2H-WSe2, biaxially strained by -3% in the (0001) plane
functional: PET-OMAD-S+D3(BJ) (machine-learned potential)
strain energy: 28.59 meV per atom
⟨σ∥⟩ (tension positive): -8.405 GPa

Sn3HfSe8 [#221]
functional: DFT-PBEsol
mean atomic volume: 24.9 Å³/atom

PtSnZr2S8, two-dimensional structure, at the lattice parameters of Zr2SnPtSe8
functional: DFT-PBE
electron affinity: 5.93 eV

ordered Cd0.75Hg0.25Te [#215], under an applied pressure of 8 GPa
functional: PET-OMAD-S (machine-learned potential)
mean atomic volume: 29.9 Å³/atom